First-principles data

We ran vdW-DF3-opt1 on Ti2C in I41/amd and found that its D(E) averaged from about 0.4 eV below to about 0.4 eV above EF is 0.543 states/eV per atom.
We ran OFR2 on a Mo_V center in Ta5VSn2 in P-4m2 (1-in-4 replacement) and found that its D(E) averaged from about 0.4 eV below to about 0.4 eV above EF is 1.019 states/eV per atom.
We ran HSE06 on a Co_Cu center (site 1 of 2) in Ba2YCu4O8 in Cmmm (x_Co = 12.5%) (remark: doubtful: the cell isn't fully relaxed) and found that its D(E) averaged from about 0.4 eV below to about 0.4 eV above EF is 0.002 states/eV per atom, its total magnetic moment per cell is 4 μB and its largest atomic spin magnetic moment is 1.805 μB.
We ran r²SCAN on Mg2NiS2O2 in Cmmm and found that its D(E) averaged from about 0.4 eV below to about 0.4 eV above EF is 0.248 states/eV per atom, its degree of spin polarisation around EF is 29.33 % and its largest atomic spin magnetic moment is 1.072 μB.
When a neutral Sc vacancy (14-fold site) in Sc6NiGa2 in P-62m (27-atom cell) is calculated with HSE06, the D(E) averaged from about 0.4 eV below to about 0.4 eV above EF is 0.610 states/eV per atom, the degree of spin polarisation around EF is 27.02 % and the largest atomic spin magnetic moment is 0.335 μB.
We ran AM05 on Sc3PtNi2 in P4/mmm and found that its D(E) averaged from about 0.4 eV below to about 0.4 eV above EF is 0.677 states/eV per atom.
When a Nb_W[0] center (site 3 of 3) in NbW3S3Se5 in P3m1 (36-site supercell) is calculated with HSE06, the D(E) averaged from about 0.4 eV below to about 0.4 eV above EF is 0.283 states/eV per atom.
We ran r2SCAN+rVV10 on a Va_S[0] center (next to 3 Sb) in CrSb3S8 in R-3m (24-site supercell) and found that its D(E) averaged from about 0.4 eV below to about 0.4 eV above EF is 0.301 states/eV per atom, its degree of spin polarisation around EF is 13.39 %, its total magnetic moment per cell is 3.028 μB and its largest atomic spin magnetic moment is 2.675 μB.